Calculations on an O atom (bonded to 2 Ga and 1 Zn; 3.39 Å from the defect) at an O vacancy (charge +2; the missing O was bonded to 2 Ga and 1 Zn; nearest metals Ga at 2.7 Å, Ga at 3.2 Å, Ga at 3.3 Å, Zn at 3.4 Å and Ga at 3.5 Å) in amorphous gallium zinc oxide with an atomic Ga:Zn ratio of 1:1 with r2SCAN meta-GGA (remark: not checked against measurements; a learned potential made the glass; includes a lasting rearrangement of the glass; without the cell's charged background, about 0.2 eV higher per unit of positive charge; with the core hole its sign may differ) yield an initial-state O 1s core-level binding energy shift relative to the O average in the defect-free film of -0.40 eV and an O 1s binding energy shift in the initial-state approximation, relative to the same atom without the defect of -0.12 eV. With r2SCAN meta-GGA, we obtain for an O atom (bonded to 2 Ga and 1 Zn; 2.31 Å from the defect) at an O vacancy holding two H (charge 0; as two H on metals; the missing O was bonded to 3 Ga; nearest metals Ga at 1.7 Å, Ga at 1.9 Å, Ga at 2.0 Å, Ga at 3.2 Å and Zn at 3.2 Å) in amorphous Ga-Zn oxide (Ga:Zn = 5:1) (remark: not checked against measurements; a learned potential made the glass; includes a lasting rearrangement of the glass; with the core hole its sign may differ) an initial-state O 1s core-level binding energy shift relative to the O average in the defect-free film of 0.18 eV and an O 1s binding energy shift in the initial-state approximation, relative to the same atom without the defect of -0.27 eV. Calculations on an O atom (bonded to 3 Ga; 2.80 Å from the defect) at an O vacancy (charge +2; the missing O was bonded to 2 Ga and 1 Zn; nearest metals Ga at 2.0 Å, Zn at 2.2 Å, Ga at 2.2 Å, Ga at 2.9 Å and Ga at 2.9 Å) in amorphous In-Ga-Zn-O (In:Ga:Zn = 1:3:2) with r2SCAN meta-GGA (remark: not checked against measurements; a learned potential made the glass; without the cell's charged background, about 0.2 eV higher per unit of positive charge; with the core hole its sign may differ) yield an initial-state O 1s core-level binding energy shift relative to the O average in the defect-free film of 0.40 eV and an O 1s binding energy shift in the initial-state approximation, relative to the same atom without the defect of 0.59 eV. With r2SCAN meta-GGA, we obtain for an O atom (bonded to 1 In, 1 Ga and 2 Zn; 2.73 Å from the defect) at an O vacancy holding two H (charge +2; as one H on metal and a hydroxyl; the missing O was bonded to 1 In, 1 Ga and 2 Zn; nearest metals Ga at 1.9 Å, Zn at 2.0 Å, In at 2.6 Å, Ga at 3.3 Å and Zn at 3.5 Å) in amorphous In-Ga-Zn-O (In:Ga:Zn = 1:1:4) (remark: not checked against measurements; a learned potential made the glass; the structure isn't a minimum in HSE06; without the cell's charged background, about 0.2 eV higher per unit of positive charge; with the core hole its sign may differ) an initial-state O 1s core-level binding energy shift relative to the O average in the defect-free film of 0.70 eV and an O 1s binding energy shift in the initial-state approximation, relative to the same atom without the defect of 0.41 eV. With r2SCAN meta-GGA, we obtain for an O atom (bonded to 1 In and 2 Ga; 3.25 Å from the defect) at interstitial H (charge -1; as H on metal; nearest metals In at 1.8 Å, In at 2.0 Å, In at 3.0 Å, In at 3.4 Å and Ga at 3.5 Å) in amorphous indium gallium oxide with an atomic In:Ga ratio of 2:1 (remark: not checked against measurements; a learned potential made the glass; usually not the lowest form at this charge; includes a lasting rearrangement of the glass; without the cell's charged background, about 0.2 eV higher per unit of positive charge; with the core hole its sign may differ) an initial-state O 1s core-level binding energy shift relative to the O average in the defect-free film of 0.34 eV and an O 1s binding energy shift in the initial-state approximation, relative to the same atom without the defect of -0.03 eV. With r2SCAN meta-GGA, we obtain for an O atom (bonded to 3 In and 1 Ga; 2.71 Å from the defect) at an O vacancy with one H 3.5 Å away (charge -1; as H on metal; the missing O was bonded to 3 In and 1 Ga; the metals nearest to the vacant site are In at 1.6 Å, In at 1.8 Å, In at 2.2 Å, Zn at 3.5 Å and Ga at 3.6 Å) in a-InGaZnO4 (remark: not checked against measurements; a learned potential made the glass; metals trap two of the electrons, and in HSE06 such forms are almost never as stable as charge +1; without the cell's charged background, about 0.2 eV higher per unit of positive charge; with the core hole its sign may differ) an initial-state O 1s core-level binding energy shift relative to the O average in the defect-free film of -0.34 eV and an O 1s binding energy shift in the initial-state approximation, relative to the same atom without the defect of 0.22 eV. With r2SCAN meta-GGA, we obtain for an O atom (bonded to 4 In; 3.25 Å from the defect) at interstitial H (charge -1; as a hydroxyl; nearest metals Zn at 2.5 Å, Zn at 2.7 Å, In at 2.8 Å, In at 2.8 Å and In at 2.9 Å) in amorphous indium zinc oxide with an atomic In:Zn ratio of 5:1 (remark: not checked against measurements; a learned potential made the glass; it may ionize in a larger cell; metals trap two of the electrons, and in HSE06 such forms are almost never as stable as charge +1; without the cell's charged background, about 0.2 eV higher per unit of positive charge; with the core hole its sign may differ) an initial-state O 1s core-level binding energy shift relative to the O average in the defect-free film of 0.48 eV and an O 1s binding energy shift in the initial-state approximation, relative to the same atom without the defect of 0.00 eV. Calculations on an O atom (bonded to 2 In and 1 Ga; 3.13 Å from the defect) at an O vacancy holding one H (charge -1; as H on metal; the missing O was bonded to 2 In and 2 Ga; nearest metals Ga at 2.3 Å, In at 2.3 Å, Ga at 2.5 Å, In at 2.7 Å and Ga at 2.8 Å) in amorphous indium gallium oxide with an atomic In:Ga ratio of 1:1 with r2SCAN meta-GGA (remark: not checked against measurements; a learned potential made the glass; it may ionize in a larger cell; metals trap two of the electrons, and in HSE06 such forms are almost never as stable as charge +1; without the cell's charged background, about 0.2 eV higher per unit of positive charge; with the core hole its sign may differ) yield an initial-state O 1s core-level binding energy shift relative to the O average in the defect-free film of -0.14 eV and an O 1s binding energy shift in the initial-state approximation, relative to the same atom without the defect of -0.07 eV. With r2SCAN meta-GGA, we obtain for an O atom (bonded to 2 In and 2 Ga; 3.96 Å from the defect) at an O vacancy holding one H (charge -1; as H on metal; the missing O was bonded to 1 In and 2 Ga; nearest metals Ga at 1.6 Å, In at 1.7 Å, Ga at 2.1 Å, Ga at 3.2 Å and Ga at 3.8 Å) in amorphous indium gallium oxide with an atomic In:Ga ratio of 1:2 (remark: not checked against measurements; a learned potential made the glass; metals trap two of the electrons, and in HSE06 such forms are almost never as stable as charge +1; without the cell's charged background, about 0.2 eV higher per unit of positive charge; with the core hole its sign may differ) an initial-state O 1s core-level binding energy shift relative to the O average in the defect-free film of -0.47 eV and an O 1s binding energy shift in the initial-state approximation, relative to the same atom without the defect of -0.11 eV. With r2SCAN meta-GGA, we obtain for an O atom (bonded to 1 In and 2 Ga; to 1 In, 2 Ga and 1 Zn without the defect; 3.01 Å from the defect) at interstitial H (charge +1; as a hydroxyl; nearest metals Ga at 2.4 Å, Ga at 2.6 Å, In at 2.7 Å, Ga at 2.8 Å and Ga at 3.0 Å) in amorphous In-Ga-Zn-O (In:Ga:Zn = 2:3:1) (remark: not checked against measurements; a learned potential made the glass; without the cell's charged background, about 0.2 eV higher per unit of positive charge; with the core hole its sign may differ) an initial-state O 1s core-level binding energy shift relative to the O average in the defect-free film of 0.13 eV and an O 1s binding energy shift in the initial-state approximation, relative to the same atom without the defect of -0.28 eV. Calculations on an O atom (bonded to 3 Ga; 2.83 Å from the defect) at an O vacancy (charge +2; the missing O was bonded to 1 In, 1 Ga and 1 Zn; nearest metals Ga at 2.0 Å, Zn at 2.3 Å, In at 2.8 Å, Ga at 3.1 Å and Zn at 3.1 Å) in amorphous In-Ga-Zn-O (In:Ga:Zn = 1:4:1) with r2SCAN meta-GGA (remark: not checked against measurements; a learned potential made the glass; includes a lasting rearrangement of the glass; without the cell's charged background, about 0.2 eV higher per unit of positive charge; with the core hole its sign may differ) yield an initial-state O 1s core-level binding energy shift relative to the O average in the defect-free film of -0.38 eV and an O 1s binding energy shift in the initial-state approximation, relative to the same atom without the defect of -0.25 eV. Calculations on an O atom (bonded to 3 Ga; 2.87 Å from the defect) at an O vacancy (charge +2; the missing O was bonded to 3 Ga; nearest metals Ga at 2.2 Å, Ga at 2.6 Å, Ga at 2.9 Å, Ga at 3.1 Å and Ga at 3.1 Å) in amorphous indium gallium oxide with an atomic In:Ga ratio of 1:5 with r2SCAN meta-GGA (remark: not checked against measurements; a learned potential made the glass; without the cell's charged background, about 0.2 eV higher per unit of positive charge; with the core hole its sign may differ) yield an initial-state O 1s core-level binding energy shift relative to the O average in the defect-free film of 0.39 eV and an O 1s binding energy shift in the initial-state approximation, relative to the same atom without the defect of 0.28 eV. Calculations on an O atom (bonded to 1 Ga and 3 Zn; 3.65 Å from the defect) at interstitial H (charge -1; as a hydroxyl; nearest metals Zn at 2.4 Å, Zn at 2.4 Å, Ga at 2.6 Å, In at 2.7 Å and Ga at 3.0 Å) in amorphous In-Ga-Zn oxide (In:Ga:Zn = 1:3:6) with r2SCAN meta-GGA (remark: not checked against measurements; a learned potential made the glass; metals trap two of the electrons, and in HSE06 such forms are almost never as stable as charge +1; includes a lasting rearrangement of the glass; without the cell's charged background, about 0.2 eV higher per unit of positive charge; with the core hole its sign may differ) yield an initial-state O 1s core-level binding energy shift relative to the O average in the defect-free film of 0.59 eV and an O 1s binding energy shift in the initial-state approximation, relative to the same atom without the defect of -0.14 eV. Calculations on an O atom (bonded to 2 Ga and 1 Zn; to 2 Ga without the defect; 3.54 Å from the defect) at an O vacancy (charge +2; the missing O was bonded to 2 Ga and 1 Zn; nearest metals Ga at 1.9 Å, Ga at 2.2 Å, Zn at 2.5 Å, Ga at 3.4 Å and Ga at 3.5 Å) in amorphous gallium zinc oxide with an atomic Ga:Zn ratio of 2:1 with r2SCAN meta-GGA (remark: not checked against measurements; a learned potential made the glass; without the cell's charged background, about 0.2 eV higher per unit of positive charge; with the core hole its sign may differ) yield an initial-state O 1s core-level binding energy shift relative to the O average in the defect-free film of 0.10 eV and an O 1s binding energy shift in the initial-state approximation, relative to the same atom without the defect of 0.75 eV. With r2SCAN meta-GGA, we obtain for an O atom (bonded to 2 In and 2 Zn; 2.90 Å from the defect) at an O vacancy holding one H (charge +1; as H on metal; the missing O was bonded to 4 Zn; nearest metals Zn at 1.9 Å, Zn at 1.9 Å, Zn at 2.1 Å, Zn at 2.6 Å and Zn at 3.2 Å) in amorphous In-Zn oxide (In:Zn = 1:5) (remark: not checked against measurements; a learned potential made the glass; without the cell's charged background, about 0.2 eV higher per unit of positive charge; with the core hole its sign may differ) an initial-state O 1s core-level binding energy shift relative to the O average in the defect-free film of 0.36 eV and an O 1s binding energy shift in the initial-state approximation, relative to the same atom without the defect of 0.17 eV. Calculations on an O atom (bonded to 2 In and 1 Ga; 2.76 Å from the defect) at an O vacancy (charge +2; the missing O was bonded to 4 In; nearest metals In at 2.4 Å, In at 2.4 Å, In at 2.6 Å, In at 2.7 Å and Ga at 3.3 Å) in amorphous In-Ga-Zn-O (In:Ga:Zn = 3:2:1) with r2SCAN meta-GGA (remark: not checked against measurements; a learned potential made the glass; includes a lasting rearrangement of the glass; without the cell's charged background, about 0.2 eV higher per unit of positive charge; with the core hole its sign may differ) yield an initial-state O 1s core-level binding energy shift relative to the O average in the defect-free film of 0.27 eV and an O 1s binding energy shift in the initial-state approximation, relative to the same atom without the defect of 0.19 eV.